Calculated properties

At the optB88-vdW//rev-vdW-DF2 level, c-C(CH₃)CH₂CH₂CH₂CH/Ir(100) (remark: the same calculation in rev-vdW-DF2 missed its lab check on binding energies) shows a harmonic Gibbs free energy of adsorption at 10 Pa and 200 °C of -0.42 eV, a harmonic Gibbs free energy of adsorption at 10 Pa and 300 °C of -0.13 eV and a harmonic Gibbs free energy of adsorption at 10 Pa and 400 °C of 0.16 eV.

At the optB88-vdW//rev-vdW-DF2 level, Al(Me-amd)Cl₂/RhAl(110) (Al/Rh termination) (Me-amd: N,N'-dimethylacetamidinate) (remark: the same calculation in rev-vdW-DF2 missed its lab check on binding energies) shows a harmonic Gibbs free energy of adsorption at 10 Pa and 200 °C of -0.25 eV and a harmonic Gibbs free energy of adsorption at 10 Pa and 300 °C of 0.08 eV.

At the RPBE//rev-vdW-DF2 level, the CH₂CCHCCH–ScSi(010) adsorption system (scandium/silicon surface termination, Miller indices in the c < a < b setting) (remark: the same calculation in rev-vdW-DF2 missed its lab check on binding energies) shows a harmonic Gibbs free energy of adsorption at 10 Pa and 200 °C of -0.83 eV, a harmonic Gibbs free energy of adsorption at 10 Pa and 300 °C of -0.52 eV and a harmonic Gibbs free energy of adsorption at 10 Pa and 400 °C of -0.21 eV.

According to optB88-vdW//rev-vdW-DF2, AlH2Cp adsorbed on Al-terminated NiAl(100) (remark: the same calculation in rev-vdW-DF2 missed its lab check on binding energies; an adsorbate's ring lies on the surface, and has nearly left its metal) has a harmonic Gibbs free energy of adsorption at 10 Pa and 200 °C of -1.93 eV, a harmonic Gibbs free energy of adsorption at 10 Pa and 300 °C of -1.61 eV and a harmonic Gibbs free energy of adsorption at 10 Pa and 400 °C of -1.28 eV.

According to RPBE//rev-vdW-DF2, PF3 adsorbed on Si-terminated Mo5Si3(110) (remark: the same calculation in rev-vdW-DF2 missed its lab check on binding energies) has a harmonic Gibbs free energy of adsorption at 10 Pa and 200 °C of 0.67 eV, a harmonic Gibbs free energy of adsorption at 10 Pa and 300 °C of 0.92 eV and a harmonic Gibbs free energy of adsorption at 10 Pa and 400 °C of 1.16 eV.

According to rev-vdW-DF2, Ru(acac)2(CO)2 adsorbed on Ru(10-11) (acac: acetylacetonate) (remark: this method missed its lab check on binding energies) has a harmonic Gibbs free energy of adsorption at 10 Pa and 200 °C of -2.96 eV, a harmonic Gibbs free energy of adsorption at 10 Pa and 300 °C of -2.58 eV and a harmonic Gibbs free energy of adsorption at 10 Pa and 400 °C of -2.21 eV.

At the r2SCAN+rVV10//rev-vdW-DF2 level, SiH₃CH₃ adsorbed on the TiSi₂ (131) facet terminated by silicon and titanium (C54 structure, a axis shortest, c axis longest) (remark: the same calculation in rev-vdW-DF2 missed its lab check on binding energies) shows a harmonic Gibbs free energy of adsorption at 10 Pa and 200 °C of -0.05 eV, a harmonic Gibbs free energy of adsorption at 10 Pa and 300 °C of 0.19 eV and a harmonic Gibbs free energy of adsorption at 10 Pa and 400 °C of 0.44 eV.

According to rev-vdW-DF2, Al(C2H5)2Cp adsorbed on Al/Cu-terminated θ-CuAl2(101) (remark: this method missed its lab check on binding energies) has a harmonic Gibbs free energy of adsorption at 10 Pa and 200 °C of 0.01 eV, a harmonic Gibbs free energy of adsorption at 10 Pa and 300 °C of 0.29 eV and a harmonic Gibbs free energy of adsorption at 10 Pa and 400 °C of 0.56 eV.

According to optB88-vdW//rev-vdW-DF2, Al(N(CH₃)₂)3 on the Al/Ru-terminated RuAl(110) surface (remark: the same calculation in rev-vdW-DF2 missed its lab check on binding energies) has a harmonic Gibbs free energy of adsorption at 10 Pa and 200 °C of -1.37 eV, a harmonic Gibbs free energy of adsorption at 10 Pa and 300 °C of -1.04 eV and a harmonic Gibbs free energy of adsorption at 10 Pa and 400 °C of -0.71 eV.

According to r2SCAN+rVV10//rev-vdW-DF2, adsorbed Al(CH₃)₂Cl on the Al/Cu-terminated (001) facet of the η2 phase of CuAl (lattice parameters a > c > b) (remark: the same calculation in rev-vdW-DF2 missed its lab check on binding energies) has a harmonic Gibbs free energy of adsorption at 10 Pa and 200 °C of -0.44 eV, a harmonic Gibbs free energy of adsorption at 10 Pa and 300 °C of -0.16 eV and a harmonic Gibbs free energy of adsorption at 10 Pa and 400 °C of 0.12 eV.

At the r2SCAN+rVV10//rev-vdW-DF2 level, Ni(Me-amd)2 adsorbed on Ni/Si-terminated NiSi(010) (axes b < a < c) (Me-amd: N,N'-dimethylacetamidinate) (remark: the same calculation in rev-vdW-DF2 missed its lab check on binding energies; the surface itself rearranges; some starts fell apart, so it may be short-lived) shows a harmonic Gibbs free energy of adsorption at 10 Pa and 200 °C of -3.72 eV, a harmonic Gibbs free energy of adsorption at 10 Pa and 300 °C of -3.36 eV and a harmonic Gibbs free energy of adsorption at 10 Pa and 400 °C of -3.00 eV.

According to optB88-vdW//rev-vdW-DF2, CH₂CHCCH on Al-terminated Ni₂Al₃(10-11) (remark: the same calculation in rev-vdW-DF2 missed its lab check on binding energies) has a harmonic Gibbs free energy of adsorption at 10 Pa and 200 °C of -2.19 eV, a harmonic Gibbs free energy of adsorption at 10 Pa and 300 °C of -1.89 eV and a harmonic Gibbs free energy of adsorption at 10 Pa and 400 °C of -1.58 eV.

At the optB88-vdW//rev-vdW-DF2 level, CF₂O on Pt(111) (remark: the same calculation in rev-vdW-DF2 missed its lab check on binding energies) shows a harmonic Gibbs free energy of adsorption at 10 Pa and 200 °C of 0.80 eV, a harmonic Gibbs free energy of adsorption at 10 Pa and 300 °C of 1.01 eV and a harmonic Gibbs free energy of adsorption at 10 Pa and 400 °C of 1.21 eV.

According to r2SCAN+rVV10//rev-vdW-DF2, BHCl₂ on Rh(100) (remark: the same calculation in rev-vdW-DF2 missed its lab check on binding energies) has a harmonic Gibbs free energy of adsorption at 10 Pa and 200 °C of -1.13 eV, a harmonic Gibbs free energy of adsorption at 10 Pa and 300 °C of -0.88 eV and a harmonic Gibbs free energy of adsorption at 10 Pa and 400 °C of -0.63 eV.

According to r2SCAN+rVV10//rev-vdW-DF2, C₂H₂* on Co/Si-terminated CoSi₂(110) (remark: the same calculation in rev-vdW-DF2 missed its lab check on binding energies) has a harmonic Gibbs free energy of adsorption at 10 Pa and 200 °C of -1.72 eV, a harmonic Gibbs free energy of adsorption at 10 Pa and 300 °C of -1.45 eV and a harmonic Gibbs free energy of adsorption at 10 Pa and 400 °C of -1.19 eV.

According to rev-vdW-DF2, CH₃C(CH₂)CH₃ on the Al-terminated (110) surface of D0₂₃ ZrAl₃ (remark: this method missed its lab check on binding energies) has a harmonic Gibbs free energy of adsorption at 10 Pa and 200 °C of 0.42 eV, a harmonic Gibbs free energy of adsorption at 10 Pa and 300 °C of 0.69 eV and a harmonic Gibbs free energy of adsorption at 10 Pa and 400 °C of 0.95 eV.

At the optB88-vdW//rev-vdW-DF2 level, ring fragment cyclo[C(CH₃)(SiH₃)CHCHCHCH] on Si-terminated ZrSi₂(021), axes c < a < b (remark: the same calculation in rev-vdW-DF2 missed its lab check on binding energies) shows a harmonic Gibbs free energy of adsorption at 10 Pa and 200 °C of 0.28 eV, a harmonic Gibbs free energy of adsorption at 10 Pa and 300 °C of 0.60 eV and a harmonic Gibbs free energy of adsorption at 10 Pa and 400 °C of 0.91 eV.

At the optB88-vdW//rev-vdW-DF2 level, SiHI₃ bound to the Si-terminated (210) face of HfSi (unit cell with b < c < a) (remark: the same calculation in rev-vdW-DF2 missed its lab check on binding energies; an adsorbate has partly split; some starts fell apart, so it may be short-lived) shows a harmonic Gibbs free energy of adsorption at 10 Pa and 200 °C of -1.22 eV, a harmonic Gibbs free energy of adsorption at 10 Pa and 300 °C of -0.96 eV and a harmonic Gibbs free energy of adsorption at 10 Pa and 400 °C of -0.70 eV.

According to rev-vdW-DF2, Al(Me-amd)(C₂H₅)₂/Al₃Sc(111) (Al/Sc termination) (Me-amd: N,N'-dimethylacetamidinate) (remark: this method missed its lab check on binding energies) has a harmonic Gibbs free energy of adsorption at 10 Pa and 200 °C of 0.21 eV.

At the optB88-vdW//rev-vdW-DF2 level, CH2CHCHCH2 adsorbed on Si-terminated hexagonal MoSi2(10-11) (remark: the same calculation in rev-vdW-DF2 missed its lab check on binding energies) shows a harmonic Gibbs free energy of adsorption at 10 Pa and 200 °C of -0.14 eV, a harmonic Gibbs free energy of adsorption at 10 Pa and 300 °C of 0.15 eV and a harmonic Gibbs free energy of adsorption at 10 Pa and 400 °C of 0.43 eV.